{"compound": "monoclinic Mg5MnS6", "space_group": "C2/m, #12", "method": "PET-OMat-S (machine-learned potential)", "frequency of the lowest Γ-point optical mode (negative values denote imaginary frequencies) [cm^-1]": 117.7}